{"formula": "reaction RuCp2* + O* → Ru(cyclo[CCHCHCHCH])(Cp)* + OH* on Ru(10-15) precovered with 8.9 O per nm²", "case": "surface cell area 1.69 nm²", "xc": "RPBE//rev-vdW-DF2", "remark": "the layer has a lower arrangement that the search missed; the barrier may be far too high, as the path may not begin at the reactant's lowest pose; the layer rearranges into a higher form than its reference, and a lower one may exist; the search may have missed a lower arrangement of the layer; the clean surface's cell may differ in width", "ΔE_a,app (covered − clean), with gas-phase reference states [eV]": 2.83}
{"formula": "Ir(CH2CHCH2)3* dissociation to Ir(CH2CHCH2)2(CH2CHCH)* + H* on NH/Ir(111) with 5.6 NH species/nm²", "case": "surface cell area 1.61 nm²", "xc": "RPBE//rev-vdW-DF2", "remark": "the layer has a lower arrangement that the search missed; the search may have missed a lower arrangement of the layer; the clean surface was searched harder than the layer; it binds differently on the clean surface", "ΔE_a,app (covered − clean), with gas-phase reference states [eV]": 0.71}
{"formula": "the reaction Mo(CH2CHCHCH2)3* → Mo(CH2CHCHCH2)2(CH2CHCCH2)* + H* on Mo(110) precovered with 11.4 H per nm²", "case": "1.75 nm² cell", "xc": "optB88-vdW//rev-vdW-DF2", "remark": "the same calculation in rev-vdW-DF2 missed its lab check on clean surfaces' barriers; the clean surface was searched harder than the layer", "ΔE_a,app (covered − clean), with gas-phase reference states [eV]": 3.09}